Simulation summary

With RPBE on rescaled r2SCAN geometries, we obtain for cleavage fracture on (210) planes in Al (Fm-3m) (cut across the 0.89 Å interlayer gap) (remark: not checked against measurements) an ideal work of separation to form two surfaces relaxed with (1×1) periodicity of 1.898 J/m², a rigid W_sep (both faces together, unrelaxed) of 1.958 J/m² and a maximum traction under rigid separation (estimated at the r2SCAN peak-traction opening) of 11.2 GPa. With RPBE on rescaled r2SCAN geometries, we obtain for cleavage fracture on (310) planes in Cu (Fm-3m) (cut across the 0.56 Å interlayer gap) (remark: not checked against measurements) an ideal work of separation to form two surfaces relaxed with (1×1) periodicity of 2.73 J/m², a rigid W_sep (both faces together, unrelaxed) of 2.81 J/m² and a maximum traction under rigid separation (estimated at the r2SCAN peak-traction opening) of 18.0 GPa.